First-principles data

According to HSE (33% exact exchange) defect energies in mass action, SnSe, doped with 10^19.9 cm⁻³ Na, grown at 700 °C with anion share 1 has a log₁₀ of the hole density in cm⁻³ of 20.05 and a supersaturation Δμ of -0.0579 eV. At the r2SCAN level, aluminum-doped 4H-SiC with a doping concentration of 10^20.25 cm⁻³, annealed at 1200 °C after growth at 1700 °C, an anion share of 1 and a hydrogen pressure of 10^−1 bar (remark: hydrogen from H2 or its compound with the anion, whichever gives it the lower chemical potential) shows a log₁₀ of the hole density in cm⁻³ of 19.90, an acceptor ionization energy EA of 0.160 eV, a base-10 logarithm of the compensating charge per cubic centimeter of 15.83 and a supersaturation Δμ of 0.0660 eV. According to r2SCAN, WS2, doped with 10^20.7 cm⁻³ Nb, grown at 800 °C with anion share 0.8 has a log₁₀ of the hole density in cm⁻³ of 20.70 and a supersaturation Δμ of 0.0173 eV.